Simulation summary

- chlorinated monoclinic HfO2(-111), with 2.3 terminal Cl and 6.9 bridging Cl per nm², reaction Cl* + Hf(OtBu)4 → OtBu* + HfCl(OtBu)3 (Hf(OtBu)4 = tetrakis(tert-butoxo)hafnium), 1.31 nm² cell: HSE06-D3(BJ)//r2SCAN+rVV10 (remark: not checked against measurements; includes the strain of a crowded layer) reaction energy from the separated reactants to the adsorbed products -1.22 eV, reaction energy from the separated reactants to the separated products -0.35 eV, energy of desorption of the volatile product 0.87 eV
- clean TiN(100), Mo(CO)6 adsorbed on a full inhibitor layer of ethanol (bound by EtOH → C2H5O* + ½ H2; 6.7 per nm²), less one molecule per cell,, 1.78 nm² periodic slab model: r2SCAN+rVV10 shortest distance from the molecule's C to an inhibitor's H 2.63 angstrom, vertical distance of the precursor's Mo above the undisturbed layer's highest heavy atom 2.6 angstrom, net Bader charge of the adsorbed molecule -0.02 e